Computed values

Q: What does r²SCAN+D3(BJ) give for arsenic replacing phosphorus in POF in P2$_{1}$, No. 4 (1 in 12)?
A: The computed maximum gap around the Fermi energy is 4.164 eV and the computed energy of the lowest unoccupied state relative to the highest occupied state is 4.164 eV.

Task: estimate the HSE06 result for the neutral sodium self-interstitial in sodium yttrium silver iodide (Na$_{2}$YAgI$_{6}$) in R3, No. 146 (30-atom cell).
Answer: computed maximum gap around the Fermi energy 3.498 eV, computed energy of the lowest unoccupied state relative to the highest occupied state 0.164 eV and maximum site-projected spin moment 0.275 Bohr magnetons

Task: estimate the evGW@r²SCAN result for neutral oxygen at an interstitial site in indium gallium phosphide (InGa$_{2}$P$_{3}$) in P2, No. 3 (24-atom cell).
Answer: computed maximum gap around the Fermi energy 2.013 eV and computed energy of the lowest unoccupied state relative to the highest occupied state 2.013 eV

Q: What does PBEsol+D3 give for bromine replacing selenium (site 2 of 6) in ordered In$_{0.625}$Ga$_{0.375}$Se$_{0.75}$S$_{0.25}$ in P3m1, No. 156 (4.17% Br) (remark: doubtful)?
A: The computed maximum gap around the Fermi energy is 0.455 eV.

Task: estimate the r2SCAN result for Ca$_{3}$GeN$_{3}$ in R$\bar{3}$, No. 148.
Answer: computed maximum gap around the Fermi energy 0.789 eV and computed energy of the lowest unoccupied state relative to the highest occupied state 0.789 eV

Task: estimate the HSE06 result for Te substituting for Br in Pb2As3O6Br in P21/m (1 in 4).
Answer: computed maximum gap around the Fermi energy 2.409 eV, computed energy of the lowest unoccupied state relative to the highest occupied state 1.142 eV, total spin magnetic moment of the cell 1 Bohr magnetons and maximum site-projected spin moment 0.703 Bohr magnetons

Q: What does HSE06 give for scandium replacing tungsten in a sheet of tungsten molybdenum sulfide (WMo$_{2}$S$_{6}$) (1 in 4)?
A: The computed maximum gap around the Fermi energy is 0.891 eV and the computed energy of the lowest unoccupied state relative to the highest occupied state is 0.000 eV.

Task: estimate the HSEsol result for lutetium replacing yttrium (site 2 of 2) in cubic yttria (1 in 16).
Answer: computed maximum gap around the Fermi energy 5.616 eV and computed energy of the lowest unoccupied state relative to the highest occupied state 5.616 eV
Experiment gives undoped Y2O3 (Ia-3) a band gap of 5.6 eV (approximate value).

Q: What does PBEsol+D3(BJ) give for a neutral missing aluminum atom (site 4 of 4) in ordered In$_{0.125}$Ga$_{0.25}$Al$_{0.625}$N in Pmm2, No. 25 (32-atom cell)?
A: The computed maximum gap around the Fermi energy is 1.730 eV and the computed energy of the lowest unoccupied state relative to the highest occupied state is 0.000 eV.

Task: estimate the PBEsol result for carbon replacing nitrogen (next to 2 Al, 3 In and 1 Sc) in ordered Sc$_{0.25}$In$_{0.5}$Al$_{0.25}$N in P2/m, No. 10 (1 in 16) (remark: doubtful).
Answer: computed maximum gap around the Fermi energy 0.839 eV

Task: estimate the HSE06 result for ScGe$_{2}$TaO$_{8}$ in I$\bar{4}$m2, No. 119.
Answer: computed maximum gap around the Fermi energy 5.562 eV and computed energy of the lowest unoccupied state relative to the highest occupied state 5.562 eV

Task: estimate the DD-r²SCANH result for a neutral missing gallium atom (site 2 of 3) in indium gallium phosphide (InGa$_{6}$P$_{7}$) in P1, No. 1 (28-atom cell).
Answer: computed maximum gap around the Fermi energy 1.411 eV, computed energy of the lowest unoccupied state relative to the highest occupied state 0.000 eV and maximum site-projected spin moment 0.241 Bohr magnetons

Q: What does r²SCAN+SOC give for wolframite-type scandium tantalate?
A: The computed maximum gap around the Fermi energy is 4.605 eV and the computed energy of the lowest unoccupied state relative to the highest occupied state is 4.605 eV.

Q: What does HSE06 give for a neutral mercury-on-selenium antisite (next to 1 Hg and 3 Zn) in Hg$_{3}$Zn$_{3}$S$_{4}$Se$_{2}$ in Cm, No. 8 (36-atom cell)?
A: The computed maximum gap around the Fermi energy is 0.738 eV and the computed energy of the lowest unoccupied state relative to the highest occupied state is 0.738 eV.

Q: What does HSE06 give for a neutral tin-on-calcium antisite (8-fold site) in calcium tin sulfide (Ca$_{2}$SnS$_{4}$) in Ama2, No. 40 (28-atom cell)?
A: The computed maximum gap around the Fermi energy is 3.042 eV and the computed energy of the lowest unoccupied state relative to the highest occupied state is 3.042 eV.
Measurements on undoped Ca2SnS4 (orthorhombic) find a band gap of 2.32 eV.

Q: What does HSE12 give for an ultrathin sheet of ordered ZrSe$_{0.5}$Te$_{1.5}$?
A: The computed maximum gap around the Fermi energy is 0.362 eV and the computed energy of the lowest unoccupied state relative to the highest occupied state is 0.362 eV.